We ran r²SCAN on a Ga atom (neighbours O at 1.89, 1.90, 1.93 and 2.25 Å; H at 1.62 Å; nearest metal Zn at 2.91 Å; 1.62 Å from the defect) at an O vacancy holding two H (charge 0; as two H on metals; the missing O was bonded to 2 Ga and 1 Zn; nearest metals Ga at 1.7 Å, Zn at 2.6 Å, Ga at 2.6 Å, Ga at 3.1 Å and Ga at 3.1 Å) in In-Ga-Zn oxide (amorphous, 1:2:1 metal atomic ratio) (remark: such values missed their lab check; a learned potential made the glass; includes a lasting rearrangement of the glass) and found that its ⁷¹Ga NMR quadrupolar coupling parameter C_Q is 25.6 MHz and its electric field gradient asymmetry parameter is 0.39.
We ran r²SCAN on a Ga atom (bonded to 4 O; 3.78 Å from the defect) at an O vacancy (charge +2; the missing O was bonded to 4 In; nearest metals In at 2.3 Å, In at 2.4 Å, In at 2.5 Å, In at 2.8 Å and In at 3.0 Å) in a-InGaO (In:Ga = 2:1) (remark: such values missed their lab check; a learned potential made the glass) and found that its ⁷¹Ga NMR quadrupolar coupling parameter C_Q is -9.8 MHz and its electric field gradient asymmetry parameter is 0.81.